* monoclinic ZrO2 in #14, Ta–Y defect pair (Ta_{Zr}–Y_{Zr}), charge +1, spin 1/2, about C1 symmetry, nucleus: Ta with 7 O at 1.91 to 2.23 Å, part of the defect, 3.71 Å from the atom with the most spin: HSE06 (remark: transition-metal guests' couplings missed their lab check; the isotropic part lacks core polarization; in a test radical the isotropic part was over 25% off the all-electron value) A_dip(¹⁸¹Ta) (A∥ = A_iso + 2A_dip) 0.20 MHz
* NiSi(010) slab with one Ga atom substituted at the Ni site 0.1 Å below its Ni/Si-terminated surface, axes b < a < c, Ga relaxes off the site: BEEF-vdW on rescaled rev-vdW-DF2 geometries (remark: the same calculation in rev-vdW-DF2 missed its lab check on pure metals) E_sub (Ga from GaH3(g) − 3/2 H2(g), Ni to FM bulk Ni) -1.01 eV, E_segr from a like site at 5.0 Å depth to this site (negative if exothermic) -2.05 eV
* amorphous In-Ga-O with In:Ga = 2:1, Ga atom (bonded to 5 O; 3.52 Å from the defect) at an O vacancy (charge 0; the missing O was bonded to 2 In and 2 Ga; nearest metals Ga at 1.6 Å, In at 2.1 Å, Ga at 2.2 Å, In at 2.4 Å and Ga at 3.4 Å): LAK on r2SCAN geometries (remark: such values missed their lab check; a learned potential made the glass; the structure isn't a minimum in HSE06) quadrupole interaction constant C_Q of the ⁷¹Ga nucleus -15.5 MHz
* amorphous Ga2O3 network, reaction Ga-O + HF → Ga-F + H-O of one molecule with one Ga-O bond, at one 1.84 Å bond picked for a low transition state, with the attacked Ga bonded to 4 O, and the leaving O to 3 Ga at angles of 94° and 118° to the bond: r2SCAN+rVV10 (remark: a learned potential made the glass) ZPVE contribution to the reactant-complex energy (w.r.t. the infinitely separated molecule and glass) 0.05 eV
* bromellite (BeO), vacancy–H defect pair (Va_{O}–H_{i}), charge +1, C3v symmetry: RPBE at r2SCAN's lattice (remark: the H fills the vacancy) mean separation of the defect's hydrogen atom from 3 neighbouring beryllium atoms 1.763 angstrom
* reaction Ni(CH2CHCH2)2* → Ni(CH2CHCH2)* + CH2CHCH2* on Ni-terminated δ-Ni2Si(100) (axes b < a < c) precovered with 13.4 Si per nm², 1.05 nm² cell: r2SCAN+rVV10//rev-vdW-DF2 (remark: the same calculation in rev-vdW-DF2 missed its lab check on clean surfaces' barriers; the surface itself rearranges) energy barrier for the surface reaction from the adsorbed initial state 0.48 eV, energy of the activated complex relative to the reactant in the gas phase -3.03 eV
* inward diffusion of F at the Nb(110) surface, 1.6 F atoms/nm², from its most stable site up to 2.15 Å deep to that 2.15 to 4.3 Å deep: RPBE on rescaled rev-vdW-DF2 geometries (remark: not checked against measurements; a lower minimum on the outer side makes the barrier from there higher) overall energy barrier without zero-point correction 0.01 eV
* amorphous HfSiO4, reaction Si-O + HCl → Si-Cl + H-O of one molecule with one Si-O bond, at one 1.61 Å bond picked for a low transition state, with the attacked Si bonded to 4 O, and the leaving O to 1 Si and 1 Hf at an angle of 109° to the bond: r2SCAN on r2SCAN+rVV10 geometries (remark: the same calculation in r2SCAN+rVV10 missed its lab check on reaction energies; a learned potential made the glass; other bonds change too; the search is unsure in glasses with a metal; the molecule splits at another bond first; the attacked bond doesn't fully break) reaction energy relative to the gas-phase molecule and the pristine glass (negative = exothermic) 0.30 eV
* sinoite (Si2N2O), Si-site Cr, net spin 1 μB at charge +1 and 2 μB at charge 0: HSE06 + one-dimensional multiphonon theory (remark: such values missed their lab check badly, and real capture can be far faster) direct multiphonon-emission cross section for valence-band hole capture at 300 K, q = 0 2.1e-16 cm², direct multiphonon-emission cross section for valence-band hole capture at 150 K, q = 0 3.1e-16 cm², direct multiphonon-emission cross section for valence-band hole capture at 450 K, q = 0 1.6e-16 cm², nonradiative hole capture coefficient at 300 K, direct multiphonon emission, for a centre initially in charge state 0 1.6e-09 cm³/s, apparent activation energy Eσ for hole capture at charge 0, from the cross-section near 300 K -0.02 eV
* Rh_3/1T-PtSe2 (monolayer), lowest form found, unreacted with the surface: rev-vdW-DF2 (remark: the same calculation in r2SCAN+rVV10 missed its lab check; rests on an intact structure that is metastable against reacting with the surface; the flat form isn't level) cluster binding energy per atom vs. separated adatoms on the surface (positive = bound) 0.37 eV
* bare, unpassivated (-111) surface of the monoclinic polymorph of HfO2, Si atom (in C4H13N2Si; bonded to H and 2 N, and to O of the surface) of the adsorbed product of the step SiH(NMe2)3 → SiH(NMe2)2* + NMe2*, coverage 0.76 per nm²: HSE06 ΔSCF on r2SCAN+rVV10 geometries (remark: not checked against measurements; the product may have lower forms) ΔEB(Si 2p3/2) vs. gas-phase SiH(NMe2)3 Si bonded to H and 3 N 1.40 eV
* 2H-WSe2:V (P63/mmc, 12.5% W-site substitution, [V] = 2.0×10²¹ cm⁻³), bulk layered crystal, periodic array of neutral dopants, at the undoped r2SCAN+rVV10 lattice, no spin-orbit coupling: TASK on r2SCAN+rVV10 geometries (remark: not checked against measurements; one dopant per cell can't show mixed charge states) free-hole-to-acceptor ratio p/NA 1
* uncovered (111) face of iridium, band of the Mo-Cl stretch of Cl bonded to Ir and Mo (one mode per cell) at the reacting site after the step MoO2Cl2 → MoOCl2* + O*, 1.0 nm² cell: r2SCAN+rVV10 (remark: such values missed their lab check in r2SCAN+rVV10; the product may have lower forms) vibrational frequency in the harmonic approximation 349 1/cm
* the reaction cyclo[C(CH)CCCHCH]* → CHC(C)CHCHC* on Al-terminated Ni2Al3(10-11): RPBE//rev-vdW-DF2 (remark: the saddle has no imaginary mode on a rigid slab; the barrier may be too low, as DFT didn't follow the whole path) energy barrier for the surface reaction from the adsorbed initial state 1.34 eV
* zinc-blende GaAs in F-43m, As on Ga's site next to a vacancy of Ga, charge 0, spin 1/2, about C1 symmetry, nucleus: As with 3 Ga at 2.43 to 2.46 Å, with the most spin: r2SCAN on HSE06 geometries (remark: probably depends on the cell's size; the isotropic part lacks core polarization; in a test radical the isotropic part was over 25% off the all-electron value) ⁷⁵As isotropic hfcc 329 MHz, ⁷⁵As anisotropic hyperfine constant b (A∥ = a + 2b) 139 MHz
* C in Fd-3m, Li on C's site, net spin 3 μB at charge 0 and 2 μB at charge -1: r2SCAN (remark: the spin is unsure) ΔQ (0/-1) 0.48 amu^½ Å, largest shift in atomic position between the relaxed 0 and -1 charge states 0.11 angstrom
* solid Fe2(C4H8Se2)(CO)6 (C4H8Se2 has SMILES CC(C[Se-])C[Se-]), molecular crystal, space group Pnma, 4 formula units per primitive cell: rev-vdW-DF2 (remark: this method missed its lab check on differences between like compounds; this functional's sublimation energies depend on the pseudopotentials) E_sub (no ZPE or thermal corrections) 105.8 kJ/mol, molar sublimation enthalpy Δ_subH_m(298 K) 101.3 kJ/mol, negative of the intermolecular contribution to the lattice energy (−U_inter) 110.7 kJ/mol, ΔE_relax (isolated molecule, crystal geometry → optimized geometry) -4.9 kJ/mol
* Si0.5Ge0.5(100)-2×1 with one H saturating the dangling bond of each dimer atom, etch step (*Ge)(*Si)Ge(OH)2 + H2O(g) + H2O(g) → (*Si)Ge(OH)3 + *GeH + H2O(g) (H2O breaking the Ge-Ge back bond, with a second H2O as the proton's relay; once the site has reacted with 1 H2O), at the Ge that starts bonded to O at 1.79, O at 1.80, Si at 2.40 and Ge at 2.44 Å, whose 2.44 Å bond breaks, 1.22 nm² cell: rev-vdW-DF2//r2SCAN+rVV10 (remark: r2SCAN+rVV10 missed its lab check on barriers; one random arrangement of the alloy) forward barrier from the adsorbed state 2.19 eV, transition-state energy relative to the separated reactants 1.17 eV, energy barrier for the back reaction from the adsorbed product complex 1.26 eV
* shorted thin-film capacitor of wurtzite-structured Zn0.67Mg0.33O(0001) with Al-terminated RhAl(001) as top and bottom electrodes, 8 cation planes thick, ordered alloy with zigzag chains of the rarer cation, CsCl-type RhAl strained to fit the film, single domain, at the interface that the polarization points toward: r2SCAN+rVV10 (remark: not checked against measurements; the electrode is strained by up to 5.8%; an interface reacted; the film reconstructed here) areal density of contacts between magnesium in the film and aluminum in the electrode 2.4 per nm², shortest Mg(film)–Al(electrode) distance 3.05 angstrom, average Mg(film)–Al(electrode) contact distance 3.08 angstrom
* hexagonal La2O3, Al–O defect pair (Al_{La}–O_{i}), charge -2: r2SCAN (remark: such values missed their lab check) mean initial-state O 1s binding energy shift of 2 atoms at 4.2 Å from the defect centre, relative to the pristine crystal -0.23 eV, O 1s initial-state CLS (binding-energy scale, perfect-crystal reference) of one atom at a distance of 5.5 Å from the defect centre -0.43 eV
* HfO2 with the monoclinic P21/c structure and dual cation substitution by Ga (9.38%) and V (9.38%), stress-free, one quasi-random Hf26Ga3V3O64 cell: LDA (remark: not checked against measurements) shortest lattice parameter of the pseudocubic cell 5.016 angstrom, middle pseudocubic lattice parameter 5.044 angstrom, pseudocubic long-axis length 5.251 angstrom
* hydroxylated wurtzite ZnO(10-10) with 3.0 singly coordinated (terminal) OH, 3.0 bridging OH and 3.0 H2O per nm², reaction O-H* + Si2Cl6 → O-Si(SiCl3)Cl2* + HCl (first ligand exchange; SiCl3 = trichlorosilyl), 1.34 nm² cell: ωB97M-V//r2SCAN+rVV10 (remark: not checked against measurements) reaction energy ΔE, separated reactants → separated products -0.99 eV, E_rxn with the gaseous product still adsorbed, relative to the separated reactants -1.17 eV, energy required to desorb the gaseous product 0.18 eV
* amorphous Ti72Si18O10, melt-quenched, atoms at rest: r2SCAN + Kubo-Greenwood on PBEsol geometries (remark: this method missed its lab check on glasses; a learned potential made the glass) zero-temperature resistivity 205 micro-ohm cm
* Mg/Ta co-doped tetragonal HfO2 (P42/nmc) with 3.12% Mg and 6.25% Ta on the cation sites, stress-free, one quasi-random Hf29Ta2MgO64 cell: r2SCAN+rVV10 (remark: not checked against measurements) shortest lattice parameter of the pseudocubic cell 5.041 angstrom, middle pseudocubic lattice parameter 5.045 angstrom, pseudocubic long-axis length 5.182 angstrom
* surface reaction Ta(CH3O)5(NH3)* → Ta(CH3O)5* + NH3* on the N termination of ε-phase TaN(10-11): optB88-vdW//rev-vdW-DF2 (remark: this method puts whole depositions too far uphill) energy of reaction with all species adsorbed separately -1.26 eV
* Cu2O in Pn-3m, interstitial N, in the lowest form on its migration path: r2SCAN (remark: a rival form or path lies close; the supercell may bias an open shell's anisotropy; not checked against measurements) lowest of the three principal elastic dipole components, charge +1, Fermi level pinned to the VBM (positive = lattice dilation) 0.5 eV, intermediate principal value of the elastic dipole tensor (positive = expansive) for charge state +1, Fermi level at the VBM 0.8 eV, maximum eigenvalue of the elastic dipole tensor Pij for q = +1 and EF = E_VBM (positive = expansive) 3.2 eV
* α-quartz SiO2(10-10), vicinal silanol density 7.6 nm⁻², gain peak (mostly the symmetric C-H stretch of CH3 bonded to Si) in the infrared difference spectrum (after less before, reacting groups only, field normal to the surface, 20 cm-1 line width) of the step O-H* + SiMe3(NMe2) → O-SiMe3* + HNMe2, 1.3 nm² cell: r2SCAN+rVV10 (remark: such values missed their lab check in r2SCAN+rVV10; the product may have lower forms) vibrational frequency in the harmonic approximation 3023 1/cm
* non-crystalline In–Ga–Zn oxide with [In]:[Ga]:[Zn] = 4:1:1, O atom (bonded to 3 In and 1 Ga; 3.62 Å from the defect) at an O vacancy (charge 0; the missing O was bonded to 3 In and 1 Zn; nearest metals In at 1.9 Å, In at 2.2 Å, Zn at 2.5 Å, In at 2.6 Å and Ga at 3.2 Å): HSE06 on r2SCAN geometries (remark: such values missed their lab check; a learned potential made the glass) ¹⁷O quadrupolar coupling constant C_Q 2.90 MHz
* uncovered (100) face of copper, F atom (bonded to 2 Cu of the surface; one of 2 alike) of reacted XeF2 (split into Xe (on Cu) and 2 × F (on Cu)), coverage 0.99 per nm²: r2SCAN on r2SCAN+rVV10 geometries (remark: other products may be lower) F Bader charge (ground state) -0.70 e, Bader charge of F with the core hole (hole charge included) -0.04 e, number of electrons gained by the adsorbate on core-hole formation from Bader analysis, which overestimates the charge transfer 0.38
* entrance-channel complex of the gas-phase TaCl2F3 + HCl → TaCl3F2 + HF protolysis, singlet: ωB97X-D3(BJ) hydrogen–fluorine distance for the bond that the reaction forms 2.48 angstrom, Mayer bond order for the hydrogen–fluorine bond established in the course of the reaction 0.00
* gas-phase conversion of InF3 to In(SiCl3)F2 via silylation by SiHCl3 with release of HF: PW6B95-D3(BJ)//ωB97X-D3(BJ) (remark: not checked against measurements) 298 K reaction enthalpy -7.3 kJ/mol
* ZrSi2 in #63, one Ar atom captured by the Zr monovacancy, Ar next to 10 Si, including the vacancy's formation, Ar taken from Ar gas, removed Zr referred to the pure element: PBEsol on rescaled r2SCAN geometries (remark: not checked against measurements) dissolution energy neglecting zero-point vibrations 8.17 eV, solution energy including r2SCAN zero-point energy 8.22 eV